Simulation summary

TaWC [P3m1], (11-20) surface, 7.7 Å film / GGA-PBE / near-Fermi-level density of states (DOS, window half-width ≈ 0.2 eV) 0.698 states/eV per atom
η-Sn<sub>4</sub>Au (001) [Ccce], 13.1 Å film / GGA-PBEsol / near-Fermi-level density of states (DOS, window half-width ≈ 0.2 eV) 0.466 states/eV per atom
AgMo<sub>2</sub>KC<sub>2</sub> (11-20) [P-6m2], 4.7 Å film / GGA-PBEsol / near-Fermi-level density of states (DOS, window half-width ≈ 0.2 eV) 0.459 states/eV per atom
TaN, film, in (10-10) orientation,, about 8 Å thick, with W for the outermost Ta / GGA-PBEsol / near-Fermi-level density of states (DOS, window half-width ≈ 0.2 eV) 0.752 states/eV per atom
Ta<sub>2</sub>AsP (100) [Imm2], 6.7 Å film / DFT-LDA / near-Fermi-level density of states (DOS, window half-width ≈ 0.2 eV) 0.491 states/eV per atom
MoGeSi (010) [P2<sub>1</sub>/m], 3.4 Å film / GGA-PBEsol / near-Fermi-level density of states (DOS, window half-width ≈ 0.2 eV) 0.561 states/eV per atom
PtAu [P-6m2] / GGA-PBEsol (remark: doubtful) / near-Fermi-level density of states (DOS, window half-width ≈ 0.2 eV) 0.508 states/eV per atom
Mo<sub>5</sub>Ti (101) [P4/mmm], 12.0 Å film / GGA-PBE (remark: doubtful) / near-Fermi-level density of states (DOS, window half-width ≈ 0.2 eV) 0.814 states/eV per atom
Al<sub>3</sub>Ru<sub>2</sub> (001) [I4/mmm], 21.5 Å film / DFT-LDA (remark: doubtful) / near-Fermi-level density of states (DOS, window half-width ≈ 0.2 eV) 0.241 states/eV per atom
Ni<sub>3</sub>LiNa<sub>2</sub>O<sub>6</sub> (001) [P-1], 18.6 Å film / GGA-PBE (remark: doubtful) / near-Fermi-level density of states (DOS, window half-width ≈ 0.2 eV) 0.213 states/eV per atom / electron spin polarization in an energy window around E<sub>F</sub> 98.98 %
NiPtSi<sub>2</sub> (010) [Pmc2<sub>1</sub>], 17.3 Å film / AM05 / near-Fermi-level density of states (DOS, window half-width ≈ 0.2 eV) 0.422 states/eV per atom
PtAg<sub>3</sub> (111) [Pm-3m], 4.6 Å film / GGA-PBE (remark: doubtful) / near-Fermi-level density of states (DOS, window half-width ≈ 0.2 eV) 0.428 states/eV per atom
Si-II (001), 4.6 Å film / r²SCAN / near-Fermi-level density of states (DOS, window half-width ≈ 0.2 eV) 0.388 states/eV per atom
TiMo3N2 [Imm2], (010) surface, 6.3 Å film / GGA-PBEsol / near-Fermi-level density of states (DOS, window half-width ≈ 0.2 eV) 0.664 states/eV per atom
Cu2Sb, (001) film, about 12 Å thick, with Ge for the outermost Sb / rev-vdW-DF2 / near-Fermi-level density of states (DOS, window half-width ≈ 0.2 eV) 0.306 states/eV per atom
C16 FeZr<sub>2</sub> (101), 6.3 Å film / GGA-PBEsol / near-Fermi-level density of states (DOS, window half-width ≈ 0.2 eV) 1.345 states/eV per atom
CrTiC<sub>2</sub> [R-3m] / r²SCAN+rVV10 / near-Fermi-level density of states (DOS, window half-width ≈ 0.2 eV) 0.451 states/eV per atom / ⟨v<sub>F</sub>⟩ 3.068 10⁵ m/s
B1 VC / AM05 / near-Fermi-level density of states (DOS, window half-width ≈ 0.2 eV) 0.550 states/eV per atom / ⟨v<sub>F</sub>⟩ 4.752 10⁵ m/s
AlWAs (110) [I4mm], 7.0 Å film / GGA-PBEsol / near-Fermi-level density of states (DOS, window half-width ≈ 0.2 eV) 0.713 states/eV per atom
TiC [P6<sub>3</sub>/mmc] / vdW-DF-cx / near-Fermi-level density of states (DOS, window half-width ≈ 0.2 eV) 0.119 states/eV per atom
MnFePtGa [F-43m], (110) surface, 4.2 Å film / GGA-PBE / near-Fermi-level density of states (DOS, window half-width ≈ 0.2 eV) 1.272 states/eV per atom / electron spin polarization in an energy window around E<sub>F</sub> -58.67 % / highest spin magnetic moment among all atomic sites 3.660 μ_B
FeSe [P4/nmm], freestanding sheet, 2 layers / DFT-LDA (remark: doubtful) / near-Fermi-level density of states (DOS, window half-width ≈ 0.2 eV) 0.731 states/eV per atom
NiAs-type SnCu [P63/mmc], (10-10) surface, 3.6 Å film / DFT-LDA (remark: doubtful) / near-Fermi-level density of states (DOS, window half-width ≈ 0.2 eV) 0.498 states/eV per atom
Ni2TlSe2 [I4/mmm], (100) surface, 7.6 Å film / GGA-PBE / near-Fermi-level density of states (DOS, window half-width ≈ 0.2 eV) 1.243 states/eV per atom